First-principles data

## BePb2SnTe4 [P2/m]
PET-MAD-S 1.6 (machine-learned potential) results
remark: without LO-TO splitting
highest zone-center phonon: 166 cm-1

## H₂HfSe [R3m], biaxial ε_∥ = -2.25%, (0001) plane
hybrid DFT (HSE06) results
calculated band gap: 0.96 eV